Computed values

According to r2SCAN, an O atom (bonded to 3 Ga; 2.81 Å from the defect) at an O vacancy holding one H (charge +1; as H on metal; the missing O was bonded to 3 Ga; nearest metals Ga at 1.6 Å, Ga at 1.9 Å, Ga at 2.3 Å, Ga at 3.2 Å and Ga at 3.6 Å) in a-GaZnO (Ga:Zn = 5:1) (remark: such values missed their lab check; a learned potential made the glass; includes a lasting rearrangement of the glass) has a quadrupole coupling C_Q of ¹⁷O of 5.79 MHz and a field-gradient asymmetry η of 0.81.
At the LAK on r2SCAN geometries level, an O atom (bonded to 4 Zn; 3.58 Å from the defect) at an O vacancy holding two H (charge 0; as two H on metals; the missing O was bonded to 2 Ga and 1 Zn; nearest metals Ga at 1.8 Å, Zn at 2.0 Å, Ga at 2.8 Å, Zn at 3.2 Å and Zn at 3.3 Å) in a-GaZnO (Ga:Zn = 1:5) (remark: such values missed their lab check; a learned potential made the glass; includes a lasting rearrangement of the glass) shows a quadrupole coupling C_Q of ¹⁷O of 2.10 MHz.
At the r2SCAN level, an O atom (bonded to 3 In and 1 Ga; 3.37 Å from the defect) at an O vacancy with one H 2.3 Å away (charge -1; as H on metal; the missing O was bonded to 1 In, 1 Ga and 1 Zn; the metals nearest to the vacant site are Ga at 1.6 Å, In at 1.8 Å, Zn at 2.6 Å, Zn at 2.9 Å and Ga at 3.4 Å) in amorphous 2:1:1 indium-gallium-zinc oxide (remark: such values missed their lab check; a learned potential made the glass; metals trap two of the electrons, and in HSE06 such forms are almost never as stable as charge +1) shows a quadrupole coupling C_Q of ¹⁷O of -2.36 MHz and a field-gradient asymmetry η of 0.79.
According to HSE06 on r2SCAN geometries, an O atom (bonded to 3 In at 2.09 to 2.14 Å) in amorphous 2:1:3 indium-gallium-zinc oxide (defect-free, quenched sample 6) (remark: such values missed their lab check; a learned potential made the glass) has a quadrupole coupling C_Q of ¹⁷O of 5.53 MHz.
At the HSE06 on r2SCAN geometries level, an O atom (bonded to 1 In and 4 Zn at 2.00 to 2.17 Å) in a-InZnO (In:Zn = 1:5) (defect-free, quenched sample 3) (remark: such values missed their lab check; a learned potential made the glass; the sign means little, as η is near 1) shows a quadrupole coupling C_Q of ¹⁷O of -2.15 MHz.
At the r2SCAN level, an O atom (bonded to 3 Ga; 3.63 Å from the defect) at an O vacancy holding one H (charge -1; as H on metal; the missing O was bonded to 2 Ga and 1 Zn; nearest metals Zn at 1.6 Å, Ga at 1.7 Å, Ga at 1.9 Å, Ga at 3.2 Å and Ga at 3.2 Å) in amorphous 1:4:1 indium-gallium-zinc oxide (remark: such values missed their lab check; a learned potential made the glass; metals trap two of the electrons, and in HSE06 such forms are almost never as stable as charge +1) shows a quadrupole coupling C_Q of ¹⁷O of 5.21 MHz and a field-gradient asymmetry η of 0.04.
At the r2SCAN level, an O atom (bonded to 2 In and 1 Ga; 2.82 Å from the defect) at an O vacancy holding one H (charge -1; as H on metal; the missing O was bonded to 3 In; nearest metals In at 1.7 Å, In at 1.7 Å, In at 2.2 Å, Zn at 3.1 Å and Zn at 3.3 Å) in amorphous InGaZnO4 of low density (4.75 g/cm³) (remark: such values missed their lab check; a learned potential made the glass; it may ionize in a larger cell; metals trap two of the electrons, and in HSE06 such forms are almost never as stable as charge +1) shows a quadrupole coupling C_Q of ¹⁷O of 2.72 MHz and a field-gradient asymmetry η of 0.62.
At the r2SCAN level, an O atom (bonded to 3 In and 1 Zn; 3.81 Å from the defect) at interstitial H (charge -1; as H on metal; nearest metals Zn at 1.8 Å, In at 1.9 Å, Zn at 2.3 Å, Zn at 2.9 Å and In at 3.5 Å) in a-InZnO (In:Zn = 2:1) (remark: such values missed their lab check; a learned potential made the glass; usually not the lowest form at this charge; the sign means little, as η is near 1) shows a quadrupole coupling C_Q of ¹⁷O of 2.93 MHz and a field-gradient asymmetry η of 0.94.
According to HSE06 on r2SCAN geometries, an O atom (bonded to 2 Ga and 1 Zn at 1.88 to 1.90 Å) in a-GaZnO (Ga:Zn = 2:1) (defect-free, quenched sample 5) (remark: such values missed their lab check; a learned potential made the glass) has a quadrupole coupling C_Q of ¹⁷O of 5.36 MHz.
At the LAK on r2SCAN geometries level, an O atom (neighbours Ga at 1.88 Å (which has 4 O), Ga at 1.93 Å (4 O), Ga at 1.94 Å (5 O); 2.36 Å from the defect) at an O vacancy (charge 0; the missing O was bonded to 3 Ga; nearest metals Ga at 1.5 Å, Ga at 1.6 Å, Ga at 2.1 Å, Ga at 3.2 Å and Ga at 3.4 Å) in non-crystalline Ga₂O₃ (remark: such values missed their lab check; a learned potential made the glass) shows a quadrupole coupling C_Q of ¹⁷O of 4.89 MHz and a field-gradient asymmetry η of 0.23.
According to r2SCAN, an O atom (bonded to 3 Ga; 2.68 Å from the defect) (the lower in coupling of 2 such) at an O vacancy holding two H (charge 0; as two H on metals; the missing O was bonded to 3 Ga; nearest metals Ga at 1.9 Å, Ga at 2.0 Å, Ga at 2.1 Å, Ga at 3.7 Å and Ga at 3.9 Å) in a-InGaO (In:Ga = 1:5) (remark: such values missed their lab check; a learned potential made the glass) has a quadrupole coupling C_Q of ¹⁷O of 3.67 MHz and a field-gradient asymmetry η of 0.49.
According to HSE06 on r2SCAN geometries, an O atom (bonded to 2 In and 1 Ga at 2.00 to 2.09 Å) in amorphous 2:3:1 indium-gallium-zinc oxide (defect-free, quenched sample 8) (remark: such values missed their lab check; a learned potential made the glass) has a quadrupole coupling C_Q of ¹⁷O of 3.60 MHz.
At the HSE06 on r2SCAN geometries level, an O atom (bonded to 4 In; 3.56 Å from the defect) at an O vacancy (charge 0; the missing O was bonded to 3 In and 1 Ga; nearest metals In at 1.5 Å, In at 2.4 Å, Ga at 2.5 Å, In at 2.6 Å and In at 2.8 Å) in a-InGaO (In:Ga = 3:1) (remark: such values missed their lab check; a learned potential made the glass; it may ionize in a larger cell; includes a lasting rearrangement of the glass) shows a quadrupole coupling C_Q of ¹⁷O of 1.29 MHz.
At the HSE06 on r2SCAN geometries level, an O atom (bonded to 1 In and 2 Zn; 3.37 Å from the defect) at an O vacancy holding two H (charge 0; as two H on metals; the missing O was bonded to 1 In and 2 Zn; nearest metals Zn at 1.9 Å, In at 2.1 Å, Zn at 2.1 Å, Zn at 2.8 Å and Zn at 3.0 Å) in amorphous 5:1:6 indium-gallium-zinc oxide (remark: such values missed their lab check; a learned potential made the glass; includes a lasting rearrangement of the glass) shows a quadrupole coupling C_Q of ¹⁷O of 4.40 MHz.
At the LAK on r2SCAN geometries level, an O atom (bonded to 1 In and 3 Zn; 3.35 Å from the defect) at interstitial H (charge -1; as H on metal; nearest metals Zn at 1.7 Å, Zn at 1.8 Å, Zn at 1.9 Å, Zn at 2.4 Å and Ga at 3.1 Å) in amorphous In-Ga-Zn oxide (In:Ga:Zn = 1:3:6) (remark: such values missed their lab check; a learned potential made the glass; usually not the lowest form at this charge; includes a lasting rearrangement of the glass) shows a quadrupole coupling C_Q of ¹⁷O of -2.32 MHz.
At the HSE06 on r2SCAN geometries level, an O atom (bonded to 3 In and 1 Ga at 1.91 to 2.21 Å) in amorphous 2:1:2 indium-gallium-zinc oxide (defect-free, quenched sample 7) (remark: such values missed their lab check; a learned potential made the glass) shows a quadrupole coupling C_Q of ¹⁷O of 1.09 MHz.
At the LAK on r2SCAN geometries level, an O atom (bonded to 3 In; 3.02 Å from the defect) at an O vacancy (charge +2; the missing O was bonded to 3 In; nearest metals In at 1.8 Å, In at 2.4 Å, In at 2.5 Å, In at 3.2 Å and In at 3.3 Å) in amorphous In-Ga-Zn oxide (In:Ga:Zn = 10:1:1) (remark: such values missed their lab check; a learned potential made the glass) shows a quadrupole coupling C_Q of ¹⁷O of 4.20 MHz.
At the r2SCAN level, an O atom (bonded to 2 Ga and 1 Zn; to 2 Ga and 2 Zn without the defect; 3.06 Å from the defect) at an O vacancy holding one H (charge +1; as H on metal; the missing O was bonded to 2 Ga and 1 Zn; nearest metals Ga at 1.6 Å, Ga at 2.0 Å, Zn at 2.5 Å, Zn at 3.1 Å and Zn at 3.3 Å) in a-GaZnO (Ga:Zn = 1:1) (remark: such values missed their lab check; a learned potential made the glass) shows a quadrupole coupling C_Q of ¹⁷O of 5.24 MHz and a field-gradient asymmetry η of 0.42.
At the LAK on r2SCAN geometries level, an O atom (bonded to 2 In and 2 Zn; 3.29 Å from the defect) at an O vacancy holding one H (charge -1; as H on metal; the missing O was bonded to 3 In and 1 Ga; nearest metals In at 2.0 Å, Ga at 2.1 Å, In at 2.2 Å, In at 2.2 Å and Zn at 3.3 Å) in amorphous 3:1:2 indium-gallium-zinc oxide (remark: such values missed their lab check; a learned potential made the glass; it may ionize in a larger cell; metals trap two of the electrons, and in HSE06 such forms are almost never as stable as charge +1) shows a quadrupole coupling C_Q of ¹⁷O of 2.35 MHz.
According to LAK on r2SCAN geometries, an O atom (bonded to 1 In and 2 Ga; to 1 In and 3 Ga without the defect; 3.22 Å from the defect) at an O vacancy (charge 0; the missing O was bonded to 2 In and 1 Ga; nearest metals In at 1.6 Å, Ga at 1.8 Å, In at 2.7 Å, Ga at 3.0 Å and Ga at 3.3 Å) in a-InGaO (In:Ga = 1:2) (remark: such values missed their lab check; a learned potential made the glass) has a quadrupole coupling C_Q of ¹⁷O of -2.48 MHz.
According to r2SCAN, an O atom (bonded to 1 In, 1 Ga and 1 Zn; 3.01 Å from the defect) at interstitial H (charge +1; as a hydroxyl; nearest metals Ga at 2.4 Å, Ga at 2.5 Å, Zn at 2.9 Å, In at 3.1 Å and Ga at 3.2 Å) in amorphous 1:2:1 indium-gallium-zinc oxide (remark: such values missed their lab check; a learned potential made the glass) has a quadrupole coupling C_Q of ¹⁷O of 4.01 MHz and a field-gradient asymmetry η of 0.74.
According to LAK on r2SCAN geometries, an O atom (bonded to 1 In and 3 Zn; 3.82 Å from the defect) at an O vacancy holding one H (charge -1; as H on metal; the missing O was bonded to 1 In and 3 Zn; nearest metals Zn at 2.2 Å, Zn at 2.2 Å, Zn at 2.2 Å, In at 2.3 Å and Zn at 2.7 Å) in a-InZnO (In:Zn = 1:1) (remark: such values missed their lab check; a learned potential made the glass; it may ionize in a larger cell; metals trap two of the electrons, and in HSE06 such forms are almost never as stable as charge +1) has a quadrupole coupling C_Q of ¹⁷O of 0.44 MHz.
At the LAK on r2SCAN geometries level, an O atom (bonded to 2 In and 2 Zn; 2.84 Å from the defect) at an O vacancy (charge 0; the missing O was bonded to 2 In and 2 Zn; nearest metals In at 1.5 Å, Zn at 1.9 Å, Zn at 2.4 Å, In at 2.5 Å and Zn at 2.9 Å) in a-InZnO (In:Zn = 1:2) (remark: such values missed their lab check; a learned potential made the glass; includes a lasting rearrangement of the glass) shows a quadrupole coupling C_Q of ¹⁷O of -2.29 MHz.
At the r2SCAN level, an O atom (bonded to 1 In, 1 Ga and 1 Zn at 1.82 to 2.17 Å) (the lower in coupling of 2 such) in amorphous In-Ga-Zn oxide (In:Ga:Zn = 5:1:3) (defect-free, quenched sample 6) (remark: such values missed their lab check; a learned potential made the glass) shows a quadrupole coupling C_Q of ¹⁷O of 5.42 MHz and a field-gradient asymmetry η of 0.23.